First-principles data

With GGA-PBEsol, we obtain for Co3Ge2Ni in Pm a volume of 11.2 Å3/atom.